First-principles data

With GFN1-xTB (tight binding), we obtain for Sn2Si (Imma, no. 74) (-0.5% uniaxial deformation along [010]) an energy difference ΔE with respect to the unstrained lattice of 0.142 meV per atom and a σ_uniaxial (tensile > 0) of -0.285 GPa.
Calculations on Sr2HfZrO6 (P4/m, no. 83) with GGA-PBEsol yield a Θ_D (elastic) of 537.5 K.
With r²SCAN, we obtain for Sc2PI3 (P4/mmm, no. 123) a density of states N(E) averaged over approximately E_F ± 0.2 eV of 0.386 states/eV per atom.
Calculations on InAl3O6 (R3, no. 146) with SevenNet-0 (machine-learned potential) (remark: without LO-TO splitting) yield a top zone-centre optical mode of 681 cm^-1.
With GGA-PBE, we obtain for cubic perovskite PbTiO3 (starting from the Pm-3m structure) a Voigt–Reuss–Hill shear modulus of 91.02 GPa, a modulus of elasticity (Hill average) of 232.2 GPa, a structural energy difference relative to the P4mm form of 41.22 meV per atom, a polycrystalline Poisson's ratio ν (Hill average) of 0.276 and a longitudinal wave speed c_L in a polycrystal of 6.041 km/s. Measurements on PbTiO3 (P4mm) find a Young's modulus of 81 GPa (298 K). Measurements on PbTiO3 (tetragonal perovskite, P4mm) find a Poisson's ratio of 0.2.
With GGA-PBEsol, we obtain for Ba2OsInO6 (Fm-3m, no. 225) (remark: not the ground state) a calculated bandgap of 0.22 eV.
Calculations on TaWMoP3 (Amm2) (+2.4% uniaxial strain along [100]) with GGA-PBEsol yield a mean atomic volume of 14.7 A^3/atom.
Calculations on CoCu (P-6m2, no. 187) with SCAN yield a total magnetic moment per atom of 0.90 μB per atom.
Calculations on InAlGa2As2Bi2 (Pm, no. 6) with MACE-MPA-0 (machine-learned potential) yield a mean atomic volume of 29.9 A^3/atom.
Calculations on CaSrSn2O6 (Fm-3m, no. 225) with GGA-PBE yield a Voigt–Reuss–Hill shear modulus of 87.21 GPa, a modulus of elasticity (Hill average) of 218.6 GPa, a C11 of 287.7 GPa, a C12 of 77.45 GPa and a C44 of 76.96 GPa.
Calculations on RbMgLaMoO6 (F-43m, no. 216) with LDA yield a CBM effective mass of 1.01 m0.
Calculations on TaMoB4 (Pmmm, no. 47) with r²SCAN (remark: doubtful: it includes the strain energy of another functional's geometry) yield a ΔE_f of -0.47 eV/atom.
Calculations on Si2CGe (Pmn21, no. 31) with GFN1-xTB (tight binding) yield a mean atomic volume of 16.2 A^3/atom.
Calculations on NiAs-type MoN (P63/mmc, no. 194) ((0001) biaxial strain, ε = +1.5%) with LDA yield a density of states N(E) averaged over approximately E_F ± 0.2 eV of 0.457 states/eV per atom and a mean carrier speed at the Fermi energy of 6.974 10⁵ m/s.
With GGA-PBEsol, we obtain for HfZrO4 (Pmmn, no. 59) ((001) biaxial strain, ε = -2%) a CBM effective mass of 0.96 m0.
With GGA-PBE, we obtain for rock salt NbN (constrained to the ZrN lattice) a density of states N(E) averaged over approximately E_F ± 0.2 eV of 0.600 states/eV per atom.
With PBE+D3, we obtain for In4TeSeS2 (P3m1) a mean atomic volume of 29.8 A^3/atom.
Calculations on CoCu2Al (P4mm, no. 99) with PW91 yield a density of states N(E) averaged over approximately E_F ± 0.2 eV of 0.490 states/eV per atom, a mean carrier speed at the Fermi energy of 3.751 10⁵ m/s, a spin polarization around the Fermi energy of 13.35 % and a maximum local spin moment of 0.245 Bohr magnetons.
Calculations on NbMo2 (P-3m1, no. 164) (+3.6% biaxial (0001) strain at constant perpendicular cell length) with r²SCAN yield a density of states N(E) averaged over approximately E_F ± 0.2 eV of 0.541 states/eV per atom, a mean carrier speed at the Fermi energy of 7.154 10⁵ m/s, an energy difference ΔE with respect to the unstrained lattice of 61.84 meV per atom and an average in-plane stress (σ_xx + σ_yy)/2 (tensile > 0) of 15.90 GPa.
With GGA-PBE, we obtain for Y3InN4 (R-3m, no. 166) a ΔE_f of -1.22 eV/atom.
With GGA-PBE, we obtain for Zr2TiN3 (P-3m1, no. 164) (-1.5% biaxial (0001) strain at constant perpendicular cell length) a density of states N(E) averaged over approximately E_F ± 0.2 eV of 0.331 states/eV per atom.
Calculations on Nb3WO8 (Immm, no. 71) (pressurized to 5 GPa) with PET-MAD-S 1.6 (machine-learned potential) yield a mean atomic volume of 11.3 A^3/atom.
Calculations on B2 LaAg with WC yield a density of states N(E) averaged over approximately E_F ± 0.2 eV of 1.084 states/eV per atom and a mean carrier speed at the Fermi energy of 4.458 10⁵ m/s.
With PET-OMat-S (machine-learned potential), we obtain for Ga2AlAs3 (Cc, no. 9) a ΔE_f of -0.38 eV/atom.
With GGA-PBE, we obtain for Pd3Nb2S8 (Pbam, no. 55) ((001) biaxial strain, ε = -0.75%) a calculated E_g (direct) of 0.854 eV.
Calculations on MgZn3S4 (Amm2, no. 38) with GGA-PBE yield a mean atomic volume of 20.9 A^3/atom.
Calculations on In8P3As5 (Pm, no. 6) with r²SCAN yield a lattice parameter a of 7.384 Å, a b-axis length of 4.266 Å, a c-axis lattice parameter of 14.15 Å, a D_calc of 5.245 g/cm³, a ⟨d_NN⟩ of 2.590 Å and an interaxial angle β in the conventional cell of 100.1 °.
With GGA-PBEsol, we obtain for GeSi2N4 (Pm, no. 6) a lattice parameter a of 7.765 Å, a b-axis length of 2.977 Å, a c-axis lattice parameter of 7.794 Å, a D_calc of 3.918 g/cm³, a ⟨d_NN⟩ of 1.755 Å and an interaxial angle β in the conventional cell of 119.6 °.
Calculations on GeSiO3 (Amm2, no. 38) with GGA-PBE yield a ΔE_f of -1.87 eV/atom.
With GGA-PBE, we obtain for TiMn5Sn2 (Amm2) (+1.5% biaxial strain in the (100) plane) (remark: doubtful) a density of states N(E) averaged over approximately E_F ± 0.2 eV of 0.799 states/eV per atom, a spin polarization around the Fermi energy of -13.64 %, a maximum local spin moment of 2.293 Bohr magnetons, an energy difference ΔE with respect to the unstrained lattice of 4.536 meV per atom and an average in-plane stress (σ_xx + σ_yy)/2 (tensile > 0) of 3.305 GPa.
With GGA-PBE, we obtain for LaNbSe4 (I41/a, no. 88) ((001) biaxial strain, ε = -2%) a lattice parameter a of 6.612 Å, a c-axis lattice parameter of 15.64 Å, a D_calc of 5.320 g/cm³, a ⟨d_NN⟩ of 2.526 Å, a shortest Nb–neighbor distance in the first coordination shell of 2.418 Å and a distance from Nb to its farthest first-shell neighbor of 2.418 Å.
With GGA-PBE, we obtain for ScCoNi2 (R-3m) a mean atomic volume of 12.8 A^3/atom.